| formula | case | theory | remark | segregation energy from an interstitial site in bulk Al3Sc (negative if bound) (most stable site) [eV] |
|---|---|---|---|---|
| interstitial B at the coincidence interface of Al3Sc(111) with N-terminated WC-type TaN(0001) | one solute atom per 0.87 nm², matched at 1:4 surface cells, rotated by 0°, TaN strained by -1.6% and -1.6% | PBEsol | not checked against measurements; an idealized interface, with no sites tried inside the TaN | -0.01 |